DFT results

Crystal	Symmetry	Theory	Result
calcium tungsten oxide (Ca2WO5)	P21/c	r²SCAN+rVV10	formation energy -3.00 eV/atom
orthorhombic lanthanum borate	-	HSE06+D3	calculated bandgap 6.80 eV